## Ga₄Pd₂Cu₂Y₃ (#8), (001) biaxial strain, ε = +4.5%
r2SCAN meta-GGA results
density of states within about 0.4 eV of the Fermi level: 0.544 states/eV per atom
energy relative to the unstrained cell: 23.46 meV/atom
mean in-plane stress, positive in tension: 4.428 GPa

## TaMoPt8 (Cmmm)
rMS-RPBEl results
remark: doubtful: the average over energy may be far from the value at the Fermi level itself, and can even change the other way
density of states within about 0.2 eV of the Fermi level: 1.069 states/eV per atom

## Nb₅Zr₄ (#164)
PET-MAD-S 1.6 (machine-learned potential) results
remark: doubtful: it relaxed to a cell whose proportions differ from the given one's by over 8%
formation energy: 0.13 eV per atom

## Zr2GeC MAX phase (P63/mmc), +2.25% biaxial strain in the (0001) plane
DFT (PBEsol) results
volume: 16.6 Å³ per atom

## β-TeO₂ (#61), (001) biaxial strain, ε = -1.5%
HSE06+D3 results
longest distance from Te to its first shell of neighbours: 2.124 Å
strain normal to the (001) plane: 1.294 %

## SnPd₃ (#225)
DFT (PBEsol) results
formation energy: -0.48 eV per atom

## FeMn2PtNi4 (Pmmm)
optB86b-vdW results
remark: not the ground state
density of states within about 0.2 eV of the Fermi level: 1.042 states/eV per atom
spin polarisation near the Fermi level: -23.86 %
largest spin moment on one atom: 3.374 μB

## SnNiAg₂ (#129)
PET-OMat-S (machine-learned potential) results
bulk modulus: 90 GPa

## Co3Pt2 (P-3m1)
EAM (force field) results
lowest optical phonon at the zone centre (negative if imaginary): 31.12 cm⁻¹

## CuAs₂O₆ (#2), -2.4% [010] uniaxial strain
HSE06+D3 results
lattice constant a: 4.706 Å
lattice constant b: 4.981 Å
lattice constant c: 5.472 Å
density: 4.088 g/cm³
mean distance to the nearest neighbour: 1.732 Å
shortest distance from Cu to its first shell of neighbours: 1.889 Å

## Zn₂PN₃ (#36), (001) biaxial strain, ε = +2%
r2SCAN meta-GGA results
volume: 10.7 Å³ per atom

## Cr₂Ti₂HfN₅ (#160), -3.6% biaxial (101̄0) strain at constant perpendicular cell length
PBEsol+DMFT results
calculated band gap: 0.00 eV

## Ni₂PtAl₅ (#139)
EAM (force field) results
volume: 14.6 Å³ per atom

## Pb₂GeI₆ (#166)
rVV10 results
formation energy: -0.89 eV per atom

## SrBa₃Ge₂O₆ (#164), (101̄0) biaxial strain, ε = +1%
HSE06 hybrid DFT results
calculated smallest direct gap: 3.076 eV
hole mass (harmonic mean over directions): 0.931 m_e
energy relative to the unstrained cell: 0.820 meV/atom
mean in-plane stress, positive in tension: 0.792 GPa

## C₂H₅F₆N₂As (#14)
rVV10 results
remark: without LO-TO splitting
highest zone-center phonon frequency: 3310 cm⁻¹